Simulation summary

We ran GGA-PBEsol on Sr2ScTaO6 in P21/c and found that its static εr is 34.9. When thallium bismuth telluride (TlBiTe2) in No. 166 is calculated with r2SCAN+rVV10, the static εr is 95.5. We ran r2SCAN+rVV10 on AgScS2 in P63mc and found that its static εr is 22.7. When ZrVO3(PO4) in R-3 is calculated with r²SCAN, the static εr is 12.2.